Simulation summary

According to r²SCAN, Na2Mn2SiSe6 (space group C2/m) has a theoretical whole band gap of the insulating spin of 1.17 eV. At the r²SCAN level, monoclinic EuAu2(SO4)4 (space group C2/m) shows a theoretical whole band gap of the insulating spin of 2.33 eV. At the r²SCAN level, trigonal AcPa2O6 (space group P-3m1) shows a theoretical whole band gap of the insulating spin of 4.05 eV. At the r²SCAN+rVV10 level, rhombohedral Pu2Br4Cl (space group R-3m) shows a theoretical whole band gap of the insulating spin of 4.74 eV. According to r²SCAN+rVV10, trigonal KAm2Br6 (space group P-31m) has a theoretical whole band gap of the insulating spin of 5.41 eV. According to r²SCAN, TlMgRu2O8 (space group C2/m) has a theoretical whole band gap of the insulating spin of 2.18 eV. At the r²SCAN+rVV10 level, monoclinic Cs2U2TiS6 (space group C2/m) shows a theoretical whole band gap of the insulating spin of 2.92 eV. At the r²SCAN level, rhombohedral K6BiF12 (space group R-3) shows a theoretical whole band gap of the insulating spin of 1.82 eV. At the r²SCAN level, rhombohedral ThHfCo2H6 (space group R-3m) shows a theoretical whole band gap of the insulating spin of 1.14 eV. At the r²SCAN+U level, A-site-ordered perovskite YCu3Mn4O12 (space group Im-3) shows a theoretical whole band gap of the insulating spin of 2.46 eV. At the r²SCAN+rVV10 level, triclinic RbTcH2Cl8 (space group P-1) shows a theoretical whole band gap of the insulating spin of 1.56 eV. At the r²SCAN level, orthorhombic YbPdO3 (space group Cmcm) shows a theoretical whole band gap of the insulating spin of 1.39 eV. At the r²SCAN level, tetragonal PtAlCrO6 (space group P4_2nm) shows a theoretical whole band gap of the insulating spin of 1.71 eV. At the r²SCAN level, tetragonal BaMnNiAs2 (space group I-4m2) shows a theoretical whole band gap of the insulating spin of 0.44 eV. According to r²SCAN, rhombohedral LaAmO4 (space group R-3m) has a theoretical whole band gap of the insulating spin of 3.54 eV. According to r²SCAN, tetragonal Rb3MgF6 (space group I4/m) has a theoretical whole band gap of the insulating spin of 7.48 eV. According to r²SCAN+rVV10, monoclinic Rb(O2)4 (space group C2/m) has a theoretical whole band gap of the insulating spin of 1.50 eV. According to r²SCAN, monoclinic Rb3Cd2O4 (space group C2/m) has a theoretical whole band gap of the insulating spin of 2.08 eV. According to r²SCAN+rVV10, monoclinic KMgPu2Cl8 (space group P2/m) has a theoretical whole band gap of the insulating spin of 5.88 eV. At the r²SCAN level, trigonal palladium(II) hexafluoropalladate(IV) (PdF3) (space group P321) shows a theoretical whole band gap of the insulating spin of 1.11 eV. According to r²SCAN+rVV10, orthorhombic RbMnPaSe3 (space group Cmcm) has a theoretical whole band gap of the insulating spin of 2.11 eV. According to r²SCAN+U, PrNiO3 (space group R-3c) (remark: 4f levels left out) has a theoretical whole band gap of the insulating spin of 2.66 eV. At the r²SCAN+rVV10 level, cubic Na6AgBr8 (space group Fm-3m) shows a theoretical whole band gap of the insulating spin of 4.13 eV. According to r²SCAN+U, Ni3Mn2Sb(PO4)6 (space group P1) has a theoretical whole band gap of the insulating spin of 3.33 eV.